Hg3PbTe4 (Cm); PBEsol; mean Pb-site bond distance (CN = 4) 3.170 Å
CrN2Zr (P4/mmm), (001) in-plane biaxial strain of +0.75%; PBE; net magnetic moment μ 0.74 μB/atom
GeO8Ti3 (Cmmm), (010) in-plane biaxial strain of -2.4%; PBE; lattice constant a 6.352 Å; lattice constant b 6.573 Å; lattice constant c 5.774 Å; D_calc 4.742 g/cc; mean NN distance 1.907 Å; smallest first-neighbour distance of germanium 1.896 Å
SSe5Sn6 (C2/m); PET-OMat-S (machine-learned potential) (remark: without LO-TO splitting); ω_max(Γ) 150 1/cm